Simulation summary

SevenNet-l3i5 (machine-learned potential) run on WMo5Nb4Ta2 (Cm, No. 8) finished: polycrystalline shear wave velocity = 1.978 km s⁻¹, Debye temperature ΘD from the average sound velocity = 259.4 K
DFT-PBEsol run on TaCa2N3 (C2/c, No. 15) finished: polycrystalline shear wave velocity = 3.118 km s⁻¹, Debye temperature ΘD from the average sound velocity = 420.7 K